Within r2SCAN+rVV10, Pca2₁ Hf0.5Zr0.5O2 with 12.5% Ce on the cation sites ((111) film at +2% biaxial strain, one quasi-random Hf14Zr14Ce4O64 cell, uniform polarization reversal with oxygen crossing the cation planes, through Pbcm) (remark: not checked against measurements) is found to have a switching barrier of 157.1 meV per formula unit, an energy of the reversed state relative to the start, with the dopants left in place of -7.7 meV per formula unit, a spontaneous polarization (half the charge switched along c) of 74.6 μC/cm² and a spontaneous polarization (normal to the film) of 42.5 μC/cm².
polar orthorhombic (Pca21) HfO2 with Ti on 12.5% of the cation sites ((111) film at -2% biaxial strain, one quasi-random Hf28Ti4O64 cell, uniform polarization reversal through the tetragonal structure) was studied in r²SCAN (remark: not checked against measurements; the tetragonal structure is distorted), where its switching barrier equals 43.7 meV per formula unit, its energy of the reversed state relative to the start, with the dopants left in place equals -2.6 meV per formula unit and its spontaneous polarization (half the charge switched along c) equals 56.8 μC/cm².